First-principles data

| Crystal | System | Method | Remark | Result |
|---|---|---|---|---|
| bare TiN(100) surface | reaction H2O → OH* + H* (dissociative adsorption), surface cell area 1.16 nm² | RPBE//r2SCAN+rVV10 | not checked against measurements; its electronic state is in doubt | E_ads before reaction (negative = bound) -0.18 eV; ΔE_rxn from the separated reactants to the product 0.04 eV |
| Br/Ge(100)-(2×1) with Br-Ge-Ge-Br dimers | etch step (*Ge)2GeBr2 + H2O(g) → (*Ge)GeBr2(OH) + *GeH (H2O breaking the Ge-Ge back bond; once the site has reacted with 1 Br2), 1.28 nm² supercell | RPBE//r2SCAN+rVV10 | not checked against measurements; includes the strain of a crowded layer; one ligand starts as a bridge to another atom | adsorption energy E_ads before reaction (negative = exothermic) 0.39 eV |
| SiO2(101) (α-cristobalite, 4.9 single silanols/nm²) | reaction O-AlMe(OiPr)* + N2O → O-Al(OMe)(OiPr)* + N2 (oxidant's insertion; following O-H* + AlMe2(OiPr) → O-AlMe(OiPr)* + CH4; the grafted Al is bonded to one O and one OH of the surface), 1.63 nm² surface cell | HSE06-D3(BJ)//r2SCAN+rVV10 | not checked against measurements | adsorption energy E_ads of the reactant (negative = exothermic) -0.28 eV; ΔE_rxn (separated reactants → separated products) -3.19 eV; ΔE (separated reactants → adsorbed products, before desorption) -3.34 eV; ΔE for desorption of the volatile product 0.15 eV |
| clean m-HfO2(-111) | ligand transfer O* + SiF4 → O-SiF3* + F*, which hands F to a top Hf atom (originally bonded to 6 O), surface unit cell of 1.31 nm² | rev-vdW-DF2//r2SCAN+rVV10 | not checked against measurements | E_ads before reaction (negative = bound) -1.61 eV; ΔE from the separated reactants to the product -1.64 eV; reaction energy from the separated reactants to the product, at the best site found -1.78 eV |
| (0001) face of β-Si3N4 bearing 6.0 NH2 and 6.0 NH per 100 Å² | reaction N-W(NtBu)2(NMe2)* + N2H4 → N-W(NtBu)2(NHNH2)* + HNMe2 (co-reactant's ligand exchange; following N-H* + W(NtBu)2(NMe2)2 → N-W(NtBu)2(NMe2)* + HNMe2; the grafted W is bonded to one NH of the surface), 1.50 nm² surface cell | r2SCAN+rVV10 | not checked against measurements | adsorption energy E_ads of the reactant (negative = exothermic) -0.51 eV; ΔE_rxn (separated reactants → separated products) 0.04 eV; reaction energy from separated reactants to separated products at the most favorable site found -0.06 eV; ΔE (separated reactants → adsorbed products, before desorption) -0.41 eV; ΔE for desorption of the volatile product 0.44 eV |
| α-AlF3(01-12) with one added AlF3 unit | ligand transfer F* + Hhfac → hfac* + HF, which hands hfac to the added Al atom (originally bonded to 5 F), 1.92 nm² cell | rev-vdW-DF2//r2SCAN+rVV10 | not checked against measurements | E_ads before reaction (negative = bound) -1.50 eV; reaction energy before product desorption, relative to the separated reactants 0.52 eV; ΔE (separated reactants → separated products, most stable surface structure found) -0.42 eV |
| bare W-terminated WC(0001) | etch step CHF3(g) → CHF2 (on 3 W) + F (on 3 W) (CHF3 breaking its C-F bond), surface unit cell of 0.88 nm² | RPBE//r2SCAN+rVV10 | not checked against measurements | E_ads before reaction (negative = bound) 0.23 eV; ΔE from the separated reactants to the product -0.60 eV |
| bare Re(0001) | reaction SiH2Cl2 → SiH2Cl* + Cl* (dissociative adsorption), 1.05 nm² cell | r2SCAN+rVV10 | not checked against measurements | E_ads before reaction (negative = bound) -3.01 eV; ΔE_rxn from the separated reactants to the product -3.58 eV |
| W(110) with an ordered (2×1) O adlayer in triply coordinated sites at θ = 1/2 | reaction TiCl4 → TiCl3* + Cl* (dissociative adsorption), surface cell area 1.13 nm² | RPBE//r2SCAN+rVV10 | not checked against measurements | E_ads before reaction (negative = bound) 0.34 eV; ΔE_rxn from the separated reactants to the product -0.13 eV |
| bare GaN(10-10) surface | reaction NH3 → NH2* + H* (dissociative adsorption), surface cell area 0.99 nm² | r2SCAN+rVV10 | not checked against measurements | E_ads before reaction (negative = bound) -1.64 eV; ΔE_rxn from the separated reactants to the product -1.67 eV; reaction energy at the most stable site found, from separated reactants to product -2.14 eV |
| otherwise H-covered Si(110) | reaction SiH3CH3(g) → SiH2CH3* + H* (dissociative adsorption) at two top atoms that face each other across a trough (bare Si and bare Si), 1.25 nm² cell | r2SCAN+rVV10 | not checked against measurements | E_ads before reaction (negative = bound) -0.25 eV; ΔE_rxn from the separated reactants to the product -2.40 eV |
| GaAs (001) (clean, c(4x4) alpha phase) | reaction Sb(CH3)3(g) → Sb(CH3)2* + CH3* (dissociative adsorption; Sb(CH3)2 goes to the Ga atom and CH3 to the As atom) at the two atoms of one dimer (bare Ga and bare As), the block's central dimer, A_cell = 1.28 nm² | RPBE//r2SCAN+rVV10 | not checked against measurements | E_ads before reaction (negative = bound) -0.32 eV; ΔE_rxn from the separated reactants to the product -0.20 eV |
| clean (10-10) surface of AlN | reaction N2H4(g) → NH2* + NH2* (dissociative adsorption; NH2 goes to the Al atom and NH2 to the N atom) at two bonded surface atoms (bare Al and bare N), surface cell area 1.23 nm² | HSE06-D3(BJ)//r2SCAN+rVV10 | not checked against measurements | E_ads before reaction (negative = bound) -2.68 eV; reaction energy at the most stable site found, from separated reactants to product -3.17 eV |
| clean (110) surface of AlSb | reaction Ga(C2H5)3(g) → Ga(C2H5)2* + C2H5* (dissociative adsorption; Ga(C2H5)2 goes to the Sb atom and C2H5 to the Al atom) at two bonded surface atoms (bare Al and bare Sb), surface cell area 1.61 nm² | r2SCAN+rVV10 | not checked against measurements | E_ads before reaction (negative = bound) -1.27 eV; ΔE_rxn from the separated reactants to the product -1.68 eV |
| otherwise H-covered diamond(111) | reaction H(g) + SiH2Cl* → SiH2* + HCl(g) (abstraction by a radical) at a surface C atom, a neighbouring C bears H, 0.88 nm² cell | RPBE//r2SCAN+rVV10 | not checked against measurements | E_ads before reaction (negative = bound) 0.08 eV; ΔE_rxn from the separated reactants to the separated products -0.36 eV; reaction energy ΔE, separated reactants → adsorbed products (before desorption) -0.31 eV; energy cost of desorbing the gaseous product from the surface -0.05 eV |
| hydroxylated α-Al2O3(0001), with 15.3 bridging OH per nm² | reaction O-H* + ZrBr4 → O-ZrBr3* + HBr (first ligand exchange), 1.37 nm² cell | HSE06-D3(BJ)//r2SCAN+rVV10 | not checked against measurements | adsorption energy E_ads of the reactant (negative = exothermic) -3.19 eV; ΔE_rxn (separated reactants → separated products) -1.69 eV; reaction energy from separated reactants to separated products at the most favorable site found -2.20 eV |
| O(2×2)/Pt(111), ¼ ML in fcc sites | etch step HCl(g) → Cl (on 1 Pt) + H (on 1 O) (HCl splitting its H-Cl bond, starting over Pt and O), surface unit cell of 1.07 nm² | rev-vdW-DF2//r2SCAN+rVV10 | not checked against measurements; its electronic state is in doubt | E_ads before reaction (negative = bound) -0.35 eV; ΔE from the separated reactants to the product -0.87 eV |
| Si0.5Ge0.5(100)-(2×1), with one Cl on each dimer atom | etch step (*Ge)(*Si)GeCl2 + H(g) → (*Si)GeHCl2 + *Ge• (H• breaking the Ge-Ge back bond; once the site has reacted with 1 Cl2), at a site with one Ge that starts bonded to Cl at 2.18, Cl at 2.27, Si at 2.44 and Ge at 2.52 Å, whose 2.52 Å bond breaks, 1.22 nm² cell | HSE06-D3(BJ)//r2SCAN+rVV10 with a ωB97M-V cluster correction | not checked against measurements; includes the strain of a crowded layer; one random arrangement of the alloy | adsorption energy E_ads before reaction (negative = exothermic) 0.00 eV |
| amorphous Si2N2O with 1.7 NH2, 3.4 OH and 3.4 NH per nm² | etch step (*NH)(*O)SiF2 + HCl(g) → (*NH)SiClF2 + *OH (HCl breaking the Si-O back bond; once the site has reacted with 1 HF), at the Si that starts bonded to F at 1.58, F at 1.60, O at 1.62 and N at 1.68 Å, whose 1.62 Å bond breaks, 1.18 nm² cell | r2SCAN+rVV10 | not checked against measurements; a proton is already shared or passed in the adsorbed state; one patch of a glass that a learned potential made; one site of one small amorphous model; the surface is metastable, as it has a lower form | adsorption energy E_ads before reaction (negative = exothermic) -0.95 eV |
| hydroxylated wurtzite ZnO(0001) with 5.6×10¹⁴ cm⁻² bridging OH groups | reaction O-H* + Zn(iPr)2 → O-Zn(iPr)* + C3H8 (first ligand exchange), surface cell area 1.08 nm² | rev-vdW-DF2//r2SCAN+rVV10 | not checked against measurements; the polar slab has an unscreened field | E_ads before reaction (negative = bound) -0.93 eV; ΔE_rxn from the separated reactants to the separated products -1.49 eV; reaction energy ΔE, separated reactants → adsorbed products (before desorption) -1.83 eV; energy cost of desorbing the gaseous product from the surface 0.34 eV |
| 4H-SiC(0001):H, one H atom per outermost Si | reaction Si-H* + WF6 → Si-WF5* + HF (ligand exchange on a hydrogen-ended surface), 0.98 nm² surface cell | r2SCAN+rVV10 | not checked against measurements; on the hexagonally stacked one of this polytype's two terraces | adsorption energy E_ads of the reactant (negative = exothermic) -0.22 eV; ΔE_rxn (separated reactants → separated products) 2.28 eV; ΔE (separated reactants → adsorbed products, before desorption) 2.31 eV; ΔE for desorption of the volatile product -0.03 eV |
| otherwise clean InN(10-10) surface | reaction Al(CH3)3(g) + NH2* → NH(Al(CH3)2)* + CH4(g) (exchange with a surface group; the two bonds swap partners) at a surface In atom, H on an adjacent N, 1.61 nm² surface cell | r2SCAN+rVV10 | not checked against measurements; the surface rearranged as it relaxed | E_ads before reaction (negative = bound) -2.81 eV; ΔE_rxn from the separated reactants to the separated products -2.57 eV; reaction energy ΔE, separated reactants → adsorbed products (before desorption) -2.85 eV; energy cost of desorbing the gaseous product from the surface 0.28 eV |
| amorphous-phase GaF3 | ligand transfer F* + Sn(acac)2 → acac* + SnF(acac), which hands acac to a top Ga atom (originally bonded to 5 F), surface unit cell of 1.39 nm² | HSE06-D3(BJ)//r2SCAN+rVV10 | not checked against measurements; one site of one small amorphous model | E_ads before reaction (negative = bound) -1.67 eV; ΔE_rxn (separated reactants → separated products) -1.17 eV; reaction energy before product desorption, relative to the separated reactants -2.13 eV; desorption energy of the gaseous reaction product 0.97 eV |
| (-111)-oriented HfF4 surface | ligand transfer F* + SiCl2(CH3)2 → Cl* + SiFCl(CH3)2, which hands Cl to a top Hf atom (originally bonded to 6 F), surface unit cell of 1.78 nm² | RPBE//r2SCAN+rVV10 | not checked against measurements | E_ads before reaction (negative = bound) 0.82 eV; ΔE_rxn (separated reactants → separated products) -0.09 eV; reaction energy before product desorption, relative to the separated reactants 0.97 eV; desorption energy of the gaseous reaction product -1.06 eV |
| α-PdCl2(110) | ligand transfer Cl* + Zn(C2H5)2 → C2H5* + ZnCl(C2H5), which hands C2H5 to a top Pd atom (originally bonded to 4 Cl), 1.55 nm² cell | RPBE//r2SCAN+rVV10 | not checked against measurements | E_ads before reaction (negative = bound) 0.47 eV; ΔE_rxn (separated reactants → separated products) 0.05 eV; reaction energy before product desorption, relative to the separated reactants -0.14 eV; desorption energy of the gaseous reaction product 0.19 eV |
| hydroxylated rutile SnO2(110) with 4.7 terminal OH and 4.7 μ-OH per nm² | reaction O-Sn(iPr)(NMe2)2* + H2O → O-Sn(iPr)(NMe2)(OH)* + HNMe2 (co-reactant's ligand exchange; following O-H* + Sn(iPr)(NMe2)3 → O-Sn(iPr)(NMe2)2* + HNMe2; the grafted Sn is bonded to one O of the surface), surface cell area 1.29 nm² | HSE06-D3(BJ)//r2SCAN+rVV10 | not checked against measurements; sensitive to the slab's thickness | E_ads before reaction (negative = bound) -0.65 eV |
| β-ZrF4(100) | ligand transfer F* + Ga(CH3)3 → CH3* + GaF(CH3)2, which hands CH3 to a top Zr atom (originally bonded to 6 F), 1.54 nm² cell | r2SCAN+rVV10 | not checked against measurements | E_ads before reaction (negative = bound) -0.95 eV; ΔE_rxn (separated reactants → separated products) 1.01 eV; reaction energy before product desorption, relative to the separated reactants -1.01 eV; desorption energy of the gaseous reaction product 2.02 eV |
| (10-10)-oriented LaCl3 surface | ligand transfer Cl* + Hhfac → hfac* + HCl, which hands hfac to a top La atom (originally bonded to 8 Cl), surface unit cell of 1.96 nm² | HSE06-D3(BJ)//r2SCAN+rVV10 | not checked against measurements | E_ads before reaction (negative = bound) -0.90 eV; ΔE_rxn (separated reactants → separated products) -0.13 eV; reaction energy before product desorption, relative to the separated reactants -0.42 eV; desorption energy of the gaseous reaction product 0.29 eV |
| bare InAs(110) surface | reaction H2 → H* + H* (dissociative adsorption), surface cell area 1.57 nm² | ωB97M-V//r2SCAN+rVV10 | not checked against measurements | E_ads before reaction (negative = bound) -0.11 eV; ΔE_rxn from the separated reactants to the product 0.34 eV; reaction energy at the most stable site found, from separated reactants to product -0.04 eV |